Calculated properties

[RPBE-D3//r2SCAN+rVV10] Si2Cl6 adsorbed on Ge(100)-(2×1), with one OH and one H on each dimer, and every OH on the same side of the row, coverage 0.78 per nm², intact (remark: not checked against measurements; partly dissociated, with a bond stretched by over 18%): electronic adsorption energy ΔE_ads, exothermic negative = -0.48 eV